Simulation summary

At the MACE-MPA-0 (machine-learned potential) level, an Ag atom occupying a Pd lattice site (AgPd) (site 2 of 3) in Pd<sub>4</sub>Y<sub>3</sub> [R-3] (substituted fraction x = 1/16) shows an energy of substitution of 0.98 eV.

According to LDA, a neutral As vacancy (VAs) (site 1 of 4) in Ga<sub>3</sub>SbAs<sub>2</sub> [P3m1] (48-atom cell, μ<sub>i</sub> = μ<sub>i</sub>(pure element)) (remark: doubtful: it includes the strain energy of another functional's geometry) has a formation energy E<sub>f</sub> of 2.92 eV.

According to PBE, a (001)-oriented surface of Ni<sub>4</sub>Fe<sub>3</sub> [C2/m] (17.4 Å thick film) has a work function Φ of 4.57 eV.

At the PBE level, a (100)-oriented surface of ordered Ge<sub>0.5</sub>Si<sub>0.5</sub>O<sub>2</sub> [Pmn2<sub>1</sub>] (5.6 Å thick film) (remark: doubtful: it includes the strain energy of another functional's geometry) shows a surface energy γ of 0.65 J/m².